DFT results

When a Ga atom (bonded to 4 O; 2.80 Å from the defect) at interstitial H (charge +1; as a hydroxyl; nearest metals In at 2.6 Å, In at 2.6 Å, In at 2.7 Å, Ga at 2.8 Å and Ga at 2.8 Å) in amorphous InGaZnO4 of low density (5.53 g/cm³) is calculated with HSE06 on r2SCAN geometries (remark: such values missed their lab check; a learned potential made the glass; includes a lasting rearrangement of the glass), the ⁷¹Ga QCC (C_Q) is -15.5 MHz.
When hydrogen interstitial (H_i) in a-In-Ga-Zn-O with In:Ga:Zn = 1:3:6 is calculated with DFT (r2SCAN) (remark: a learned potential made the glass; not checked against measurements), the SD over sites of the lowest one-hop proton transfer barrier to another O, charge state +1 is 0.21 eV.
When BN(C(CH3)(NCH(CH3)2))(CH(CH3)2) adsorbed on Cu(111) is calculated with rev-vdW-DF2 (remark: this method missed its lab check), the formation energy relative to BH₃(g), NH₃(g), CH₄(g) and H₂(g) is 4.86 eV.
We ran DFT (r2SCAN) on As at the O position (As_O) in monoclinic HfO₂ (space group P2₁/c, monoclinic) (on the O site with 4 Hf neighbours at a mean 2.20 Å, net spin 0 μB at charge +5 and 1 μB at charge +4, in a metastable form at charge +5) (remark: it has rearranged away from the named sites; one charge is never the lowest (negative U); an unsure charge correction; the host also self-traps holes; such energies were too low in their lab check) and found that its vertical hole photoionization energy of the defect in charge state +5 is 3.27 eV.
We ran HSE06 on r2SCAN geometries on an O vacancy holding one H (charge 0; as H on metal; the missing O was bonded to 2 In and 2 Zn; nearest metals Zn at 1.9 Å, In at 2.0 Å, Zn at 2.0 Å, In at 2.5 Å and In at 3.5 Å) in a-InGaZnO (In:Ga:Zn = 2:1:3) (remark: not checked against measurements; a learned potential made the glass; it may ionize in a larger cell; this form is never the stable one in HSE06) and found that its root-mean-square width of the entire electron spin resonance spectrum arising from indium, gallium and hydrogen hyperfine interactions is 563.8 mT, its RMS field spread σB of the whole In, Ga and H EPR hyperfine pattern about its center of gravity (largest single-nucleus contribution excluded) is 17.1 mT and its normalized participation ratio of the spin density (~160-atom cell) is 0.030.
When BaGe3 (space group P63/mmc) (r2SCAN structure) is calculated with r2SCAN + Boltzmann transport with a constant mean free path (remark: not checked against measurements), the three-axis average of the transverse orbital MR at a field-mean free path product of 100 T nm is 1.3 %, the three-axis average of the transverse orbital MR at a field-mean free path product of 1000 T nm is 28 %, the ordinary (orbital) longitudinal magnetoresistance averaged over three axes at a field–mean-free-path product of 100 T nm is 0.65 % and the ordinary (orbital) longitudinal magnetoresistance averaged over three axes at a field–mean-free-path product of 1000 T nm is 13 %.
When the transition state of the gas-phase reaction MoH2Cp2 + B(OH)(OSiH3)2 → MoH(OB(OSiH3)2)Cp2 + H2 (singlet path; second reactant: a molecular model of boron's hydroxyl; surface modeled: silica) is calculated with ωB97X-D3(BJ), the bond-breaking Mo···H distance is 2.32 Å, the breaking-bond Mo-H MBO is 0.23, the bond-breaking H···O distance is 1.79 Å, the breaking-bond H-O MBO is 0.00, the bond-forming Mo···O distance is 2.74 Å and the Mo–O Mayer bond order (forming bond) is 0.16.
We ran r2SCAN with spin–orbit coupling + Boltzmann transport on SrNi₃Ge₂ (space group P6₃/mmc, hexagonal) (remark: the same calculation in r2SCAN missed its lab check) and found that its electron-phonon resistivity at 295 K along [100] is 8.57 micro-ohm cm, its ρc(295 K), phonon-limited is 226 micro-ohm cm and its phonon-limited electrical resistivity at 295 K, averaged over directions is 12.6 micro-ohm cm.
We ran PBE0-D3(BJ) on the gas-phase reaction InH3(PMe3) → InH3 + PMe3 and found that its d(In-P) to the leaving ligand in the reactant is 2.665 Å, its total Mayer-Wiberg bond order to the leaving ligand is 0.61, its relaxed force constant of the bond that breaks is 65 N/m, its Bader charge of the leaving ligand in the reactant is 0.19 e and its electronic dissociation energy to frozen fragments is 117 kJ mol⁻¹.
We ran transition-state theory on r2SCAN+rVV10 on the reaction [C2H3O2]* + HfCpCl3 → Cl* + [C2H3O2]Hf(C5H5)Cl2* (HfCpCl3 = trichloro(cyclopentadienyl)hafnium) at a full inhibitor layer of acetic acid (bound by AcOH → C2H3O2* + ½ H2; 7.6 per nm²) on clean ruthenium (0001) surface (1.57 nm² cell, gas at 10 Pa) (remark: not checked against measurements; a higher saddle may lie on the way; a product has no bond to the surface, and might desorb; with estimated vibrations) and found that its log10 of the backward rate constant (s⁻¹) at 250 °C is -13.6.
When one H2O molecule in organosilicate glass (SiCOH) with two methyl groups to three Si (modelled as Si27C18O45H54) (at one cell's bottleneck, centred 2.19 Å from the nearest atom of the undisturbed glass, closest contact H to H 2.23 Å) is calculated with r2SCAN+rVV10 (remark: the glass is a bond-switching model; a lower path may be missing; the top is approximate, as no saddle converged), the hopping distance for the barrier crossing is 2.4 Å, the maximum displacement of any glass atom between the initial and final states of the hop is 1.2 Å, the ΔE‡ for that one hop from the shallower to the deeper site (coarser settings) is 0.04 eV and the Em of that single hop from its lower-energy site (coarser settings) is 0.06 eV.
We ran rev-vdW-DF2//PBE0-D3(BJ) on the gas-phase reaction CH2NCCH → CHCNCH + H and found that its molar enthalpy of reaction at 298 K is 403.1 kJ mol⁻¹.
When the reaction Si-N + H2O → Si-OH + H-N of one molecule with one Si-N bond in amorphous Hf2Si2O5N2 (at one 1.7 Å bond picked as typical, with the attacked Si bonded to 2 O and 2 N, and the leaving N to 3 Si at angles of 122° and 123° to the bond) is calculated with r2SCAN+rVV10 (remark: a learned potential made the glass; other bonds change too), the ΔE_ZPE (free gas + empty glass → pre-reactive complex) is 0.09 eV.
When Sr₂PbGe₂ (space group Cmmm, orthorhombic) (r2SCAN structure, axes a < c < b) is calculated with LAK, the resistivity–mean free path product for transport along a, constant-λ approximation is 20.7 ×10⁻¹⁶ Ω m², the ρ₀λ product along b (constant mean free path approximation) is 33.0 ×10⁻¹⁶ Ω m², the product of bulk resistivity and electron mean free path for current along c, with constant mean free path is 20.4 ×10⁻¹⁶ Ω m² and the ρ0λ from the directionally averaged conductivity in the constant-mean-free-path approximation is 23.5 ×10⁻¹⁶ Ω m².
We ran ωB97M-V//ωB97X-D3(BJ) on gaseous ZrF2(NMe2) (name: (dimethylamido)difluorozirconium) and found that its change in cation energy upon geometry optimization from the neutral structure is -0.17 eV and its energy change of the anion on relaxation from the neutral geometry is -0.04 eV.
We ran RPBE//rev-vdW-DF2 on the reaction 3 Mo((CH3)3CN)2(N(CH3)2)2(g) + SiH3CH3(g) → Mo3Si(s) + 6 CH3C(CH2)CH3(g) + 6 CH3NCH2(g) + HCN(g) + 17/2 H2(g) + 5/2 N2(g) (remark: this method missed its lab check, putting depositions too far uphill) and found that its ΔE_rxn (electronic) is 8.67 eV, its ΔG at 200 °C with each gas at 1 bar is -7.65 eV, its ΔG at 300 °C with each gas at 1 bar is -10.53 eV and its ΔG at 400 °C with each gas at 1 bar is -13.41 eV.